First-principles data

| Crystal | System | Theory | Remark | Quadrupole coupling C_Q of ¹⁷O [MHz] |
|---|---|---|---|---|
| low-density a-InGaZnO4 (ρ = 5.53 g/cm³) | O atom (bonded to 3 In; 3.35 Å from the defect) at interstitial H (charge -1; as H on metal; nearest metals Zn at 1.6 Å, In at 2.0 Å, Zn at 3.2 Å, Zn at 3.3 Å and In at 3.7 Å) | LAK on r2SCAN geometries | such values missed their lab check; a learned potential made the glass; usually not the lowest form at this charge | 3.07 |